[r²SCAN] CuZn16Sn8Si8P31 (P1): incompressibility = 78 GPa
[GGA-PBEsol] Nb2ReRuAu2 (Pmma): incompressibility = 228 GPa
[r2SCAN+rVV10] La2Sb (I4/mmm), (001) surface: vacuum work function = 3.14 eV
[r²SCAN] CaGa2Si2 (P-3m1): net magnetization = 0.00 Bohr magnetons per atom
[SCAN] Mg2Ti2Ru (I4/mmm): ρ_calc = 4.59 g cm⁻³, density of states at the Fermi level = 0.33 per eV per atom
[r²SCAN] Li3Rh3Pd2In2 (R-3m): net magnetization = 0.00 Bohr magnetons per atom
[r²SCAN] Ga5Al3GeO14 (Cm): elastic shear modulus = 93 GPa, Young's modulus of elasticity = 239 GPa
[r2SCAN+rVV10] Hg4CdTe5 (P3m1), (11-21) facet: specific surface energy = 0.27 J/m2
[GGA-PBEsol] Y2Zr2O7 (Fd-3m), (331) facet: specific surface energy = 1.07 J/m2
[HSE] Mg4In34CrSnN40 (Pm): calculated band gap Eg = 0.90 eV
[HSE06 with spin-orbit coupling where it matters, over all directions] Sn(SO4)2 (P21/c), carriers: electrons: effective mass of electrons = 0.45 m_e
[r²SCAN] BaCoAl4 (Pmma), (001) facet, spin polarisation off: vacuum work function = 1.76 eV
[r2SCAN+rVV10] NiB36N36 (C2/m): ρ_calc = 2.41 g cm⁻³
[HSE] Bi14O20(SO4) (Cm): calculated band gap Eg = 4.04 eV
[HSE] WPN (P63mc): heat of formation = -0.42 eV per atom
[r2SCAN+rVV10] YBi2O4I (P4/mmm): ρ_calc = 7.97 g cm⁻³, formation energy ΔEcp relative to the most competing phases = -68 meV per atom, cohesive energy = 4.94 eV per atom